First-principles data

We ran SCAN+rVV10 on Au4AgCuAl2 (space group R-3m, No. 166) (remark: doubtful: it includes the strain energy of another functional's geometry) and found that its enthalpy of formation is -0.35 eV per atom.